DFT results

crystal  system  method  remark  isotropic ⁶⁹Ga hyperfine coupling [MHz]  principal ⁶⁹Ga hyperfine value (smallest in size) [MHz]  principal ⁶⁹Ga hyperfine value (middle in size) [MHz]  principal ⁶⁹Ga hyperfine value (largest in size) [MHz]
Ga2O3 in the amorphous phase  Ga atom (neighbours O at 1.86, 1.86, 1.97 and 2.01 Å; nearest metal Ga at 2.66 Å; 1.8 Å from the defect) at an O vacancy with one H 3.0 Å away (charge 0; as H on metal; the missing O was bonded to 3 Ga; the metals nearest to the vacant site are Ga at 1.2 Å, Ga at 1.8 Å, Ga at 2.5 Å, Ga at 3.1 Å and Ga at 3.2 Å)  HSE06 on r²SCAN geometries  not checked against measurements; a learned potential made the glass; this method's Ga and In couplings were 30 to 70% too small in two measured radicals; the isotropic part lacks core polarization; this form is never the stable one in HSE06  411  378  384  472